First-principles data

crystal & space group & functional & result \\
\hline
hexagonal C$_{3}$GaTa$_{4}$ & P6$_{3}$/mmc, no. 194 & r2SCAN meta-GGA & ε$_{2}$ at 0.5 eV excluding the intraband (Drude) term 41; ε$_{2}$ at 0.75 eV excluding the intraband (Drude) term 17; ε$_{2}$ at 1 eV excluding the intraband (Drude) term 18; ε$_{2}$ at 1.25 eV excluding the intraband (Drude) term 20; ε$_{2}$ at 1.5 eV excluding the intraband (Drude) term 27; ε$_{2}$ at 2 eV excluding the intraband (Drude) term 31 \\
monoclinic Al$_{3}$La$_{2}$MgNi$_{2}$ & Cm, no. 8 & r2SCAN meta-GGA & ε$_{2}$ at 3 eV excluding the intraband (Drude) term 12; ε$_{2}$ at 5 eV excluding the intraband (Drude) term 6.3 \\
tetragonal Au$_{5}$Ga$_{2}$Sr$_{2}$ & P4/mmm, no. 123 & r2SCAN meta-GGA & ε$_{2}$ at 0.5 eV excluding the intraband (Drude) term 108; ε$_{2}$ at 0.75 eV excluding the intraband (Drude) term 55; ε$_{2}$ at 1 eV excluding the intraband (Drude) term 33; ε$_{2}$ at 1.25 eV excluding the intraband (Drude) term 23; ε$_{2}$ at 1.5 eV excluding the intraband (Drude) term 14; ε$_{2}$ at 2 eV excluding the intraband (Drude) term 9.8 \\
tetragonal ordered BaAg$_{2}$In$_{1.5}$Ga$_{0.5}$ & P$\bar{4}$m2, no. 115 & r2SCAN meta-GGA & ε$_{2}$ at 3 eV excluding the intraband (Drude) term 4.2; ε$_{2}$ at 5 eV excluding the intraband (Drude) term 5.0 \\
tetragonal LaP$_{2}$Ru$_{2}$ & I4/mmm, no. 139 & r2SCAN meta-GGA & ε$_{2}$ at 3 eV excluding the intraband (Drude) term 12; ε$_{2}$ at 5 eV excluding the intraband (Drude) term 9.7 \\
Pd2PtTe6 & C2/m & r²SCAN+rVV10 & ε$_{2}$ at 0.5 eV excluding the intraband (Drude) term 19; ε$_{2}$ at 0.75 eV excluding the intraband (Drude) term 26; ε$_{2}$ at 1 eV excluding the intraband (Drude) term 23; ε$_{2}$ at 1.25 eV excluding the intraband (Drude) term 24; ε$_{2}$ at 1.5 eV excluding the intraband (Drude) term 25; ε$_{2}$ at 2 eV excluding the intraband (Drude) term 23 \\
tetragonal RhRuSi$_{2}$Sr$_{2}$ & P$\bar{4}$m2, no. 115 & r2SCAN meta-GGA & ε$_{2}$ at 3 eV excluding the intraband (Drude) term 7.4; ε$_{2}$ at 5 eV excluding the intraband (Drude) term 4.5 \\
ScRuIrAl & F-43m & r2SCAN meta-GGA & ε$_{2}$ at 3 eV excluding the intraband (Drude) term 8.9; ε$_{2}$ at 5 eV excluding the intraband (Drude) term 16 \\